Calculated properties

Compound	System	Theory	Remark	Quadrupole coupling C_Q of ¹⁷O [MHz]	Field-gradient asymmetry η
amorphous InGaZnO4	O atom (bonded to 1 In and 2 Ga; 3.22 Å from the defect) at an O vacancy holding one H (charge -1; as H on metal; the missing O was bonded to 2 In and 1 Ga; nearest metals In at 1.9 Å, In at 2.5 Å, Ga at 3.1 Å, Ga at 3.7 Å and Ga at 3.8 Å)	r2SCAN	such values missed their lab check; a learned potential made the glass; it may ionize in a larger cell; metals trap two of the electrons, and in HSE06 such forms are almost never as stable as charge +1	4.78	0.41